Computed values

YCuZn (10-10) in P-62m, #189 (18.3 Å slab) was studied in HSE06, where its density of states N(E) averaged over approximately EF ± 0.2 eV equals 0.682 states/eV per atom. Within HSE06+D3(BJ), a 2D sheet of ordered InSbS1.5Te1.5 in Pm, #6 (2L) is found to have a density of states N(E) averaged over approximately EF ± 0.2 eV of 0.107 states/eV per atom. Within HISS, NbVC in C2/m, #12 is found to have a density of states N(E) averaged over approximately EF ± 0.2 eV of 0.231 states/eV per atom. A film with its surfaces parallel to the (10-10) planes of LaScPd2Ga2 (thickness ~12 Å, Zn replacing the outermost Ga atoms) was studied in HSE06, where its density of states N(E) averaged over approximately EF ± 0.2 eV equals 0.479 states/eV per atom. The (110) surface of MgRuCoGe in F-43m (18.8 Å film) was studied in PBEsol, where its density of states N(E) averaged over approximately EF ± 0.2 eV equals 0.844 states/eV per atom. Within PBEsol, ordered CoGa0.5Al0.5 in Fm-3m, #225 is found to have a density of states N(E) averaged over approximately EF ± 0.2 eV of 0.586 states/eV per atom and a ⟨vF⟩ of 2.815 10⁵ m/s. Ca3Au9Sn2 (010) in C2/m, #12 (10.4 Å slab) was studied in HSE06 (remark: doubtful), where its density of states N(E) averaged over approximately EF ± 0.2 eV equals 0.322 states/eV per atom. Within vdW-DF3-opt1, SrCuZn2Ga in Imm2, #44 is found to have a density of states N(E) averaged over approximately EF ± 0.2 eV of 0.513 states/eV per atom. Hf6CN2 (11-20) in P-31m, #162 (11.1 Å slab) was studied in rev-vdW-DF2, where its density of states N(E) averaged over approximately EF ± 0.2 eV equals 0.905 states/eV per atom. LaZnAs2 (100) in P4/nmm, #129 (8.1 Å slab) was studied in PBEsol, where its density of states N(E) averaged over approximately EF ± 0.2 eV equals 0.216 states/eV per atom. V2RhPd2 (101) in I4/mmm, #139 (8.0 Å slab) was studied in r²SCAN+D3(BJ) (remark: doubtful), where its density of states N(E) averaged over approximately EF ± 0.2 eV equals 0.802 states/eV per atom, its spin polarisation near the Fermi level equals 4.44 % and its largest atomic spin magnetic moment equals 2.048 μ_B. Within LDA, Ag3CuIn (100) in Pnma, #62 (10.5 Å slab) is found to have a density of states N(E) averaged over approximately EF ± 0.2 eV of 0.313 states/eV per atom.